DFT results

N on Si's site with added H near the interface of Si3N4 on Si(001), 4.3 Å into the Si from interface 1 | DFT (r2SCAN) (remark: one site in one model; not checked against measurements) | dissociation energy for release of a free H atom, defect charge q = +1 in both initial and final states 1.99 eV